In$_4$Al$_2$P$_3$Sb$_3$ (R3) by DFT (r2SCAN) -> volume 28.2 Å³/atom
ZrTaMo$_2$S$_8$ (P$\bar{6}$m2), neutral v$_{S}$ defect (site 3 of 4), 36-atom simulation cell by r2SCAN+rVV10 (remark: doubtful: the cells may differ in a second way, such as a distortion that only some of them made, so their differences needn't come from the stated change) -> density of states within about 0.4 eV of the Fermi level 0.354 states/eV per atom
Hf$_4$SiP(101) surface (P4/mcc), t$_{film}$ = 8.1 Å by MVS -> work function 3.32 eV
AuCuIn (I4mm), Sn$_{In}$ defect, 11.1% Sn-doped by MS-PBEl -> density of states within about 0.4 eV of the Fermi level 0.305 states/eV per atom
beta-GaS (P6$_3$/mmc) by DFT (r2SCAN) -> calculated widest gap near the Fermi level 1.941 eV, calculated gap between filled and empty levels 1.941 eV; vs measured: band gap 2.53 eV
hcp Ca(0001) surface, t$_{film}$ = 9.6 Å by DFT (PBEsol) (remark: doubtful) -> density of states within about 0.2 eV of the Fermi level 1.571 states/eV per atom
Sc$_2$C (R$\bar{3}$m), neutral v$_{C}$ defect, 36-atom simulation cell by DFT-LDA (remark: doubtful: the average over energy may be far from the value at the Fermi level itself, and can even change the other way) -> density of states within about 0.4 eV of the Fermi level 0.836 states/eV per atom
Ba$_3$Rh$_2$BiO$_9$ (P$\bar{3}$m1), neutral Bi$_{i}$ defect, 30-atom simulation cell by mTASK -> net spin moment of the cell 2.985 μB, largest spin moment on one atom 0.979 μB